First-principles data

Within PBE0, Li on Zn's site next to Na on Zn's site in wurtzite ZnO (space group P63mc) (remark: a level of Li_Zn(0) may be missing; Li_Zn probably holds its hole too weakly here; a level of Na_Zn may be missing) is found to have a binding energy (isolated defects minus complex) for Li_Zn[0] + Na_Zn[-] ⇌ (Li_Zn–Na_Zn)[-] of 0.40 eV. A disordered solid solution of Hf₀.₇₃₃Ti₀.₂₆₇S₃ (space group P2₁/m) was studied in r2SCAN+rVV10, where its average Hf–S nearest-neighbor distance equals 2.61 Å and its average Ti–S nearest-neighbor distance equals 2.54 Å. Te vacancy in Cs2TeI6 (space group Fm-3m) (in equilibrium with the phases into which the crystal would decompose) was studied in r2SCAN+rVV10 with HSE06 band edges, where its defect formation energy at the valence band maximum (q = +4) equals 2.36 eV, its defect formation energy at the valence band maximum (q = +3) equals 2.25 eV, its defect formation energy at the valence band maximum (q = +2) equals 1.41 eV, its defect formation energy at the valence band maximum (q = +1) equals 1.69 eV, its defect formation energy at the valence band maximum (q = 0) equals 2.14 eV and its defect formation energy at the valence band maximum (q = -1) equals 3.54 eV. Li incorporated on the Cd sublattice (Li_Cd) in Ag₂CdSiTe₂Se₂ (space group C2) (in the growth environment that most promotes this defect) was studied in r2SCAN+rVV10 with HSE06 band edges, where its defect formation energy at the valence band maximum (q = 0) equals 0.71 eV and its defect formation energy at the valence band maximum (q = -1) equals 0.78 eV.